CrMn2SiC (space group Cmcm) by DFT (r2SCAN) => net magnetic moment 1.48 μB/atom
Na2W4O13 (sodium tetratungstate) (space group P21) by DFT (r2SCAN) => net magnetic moment 0.00 μB/atom
Mo3O8 (space group P2/c) by r2SCAN+U => net magnetic moment 0.00 μB/atom
NaSr6Ni3O12 (space group C2) by r2SCAN+U => net magnetic moment 0.14 μB/atom
SrLa2Te4 (space group I-42d) by DFT (r2SCAN) => net magnetic moment 0.00 μB/atom
LiBeBi (space group P63mc) by r2SCAN+rVV10 => net magnetic moment 0.00 μB/atom
IrO3F (space group P21/c) by r2SCAN+rVV10 => net magnetic moment 0.00 μB/atom
La2MgSnTe6 (space group C2/m) by r2SCAN+rVV10 => net magnetic moment 0.00 μB/atom
In4BiAs3 (space group I-42m) by r2SCAN+rVV10 => net magnetic moment 0.00 μB/atom
Pb3Os2O8 (space group P2) by DFT (r2SCAN) => net magnetic moment 0.00 μB/atom
YMg2O2(PO4) (space group P-1) by r2SCAN+rVV10 => net magnetic moment 0.00 μB/atom
Ca4HfSi4O14·5H2O (space group P1) by r2SCANh => net magnetic moment 0.00 μB/atom
CoInIrS4 (space group P21/m) by r2SCAN+rVV10 => net magnetic moment 0.00 μB/atom
FeTa3O6F6 (space group R3m) by r2SCAN+U+rVV10 => net magnetic moment 0.00 μB/atom
Gd2NbO5 (space group C2/m) by DFT (r2SCAN) => net magnetic moment 0.00 μB/atom
Ca3RuInP4 (space group P2/m) by DFT (r2SCAN) => net magnetic moment 0.00 μB/atom